At the optB88-vdW//rev-vdW-DF2 level, the reaction Ir(Me-amd)(CO)2* → Ir(CO)2* + Me-amd* on Ir(111) precovered with 7.4 Si per nm² (1.61 nm² cell, Me-amd: N,N'-dimethylacetamidinate) (remark: the same calculation in rev-vdW-DF2 missed its lab check on clean surfaces' barriers; the surface itself rearranges; the barrier may be far too high, as the path may not begin at the reactant's lowest pose; the path may rise further; only an estimate, as no saddle converged) shows an energy barrier for the surface reaction from the adsorbed initial state of 1.41 eV.

At the rev-vdW-DF2 level, Al(C2H5)I2(ads) → Al(C2H5)I(ads) + I(ads) on Al/Cu-terminated θ-CuAl2(101) (remark: this method missed its lab check) shows an energy barrier for the surface reaction from the adsorbed initial state of 0.00 eV and an E_a,app (from the gas-phase reactant) of -1.84 eV.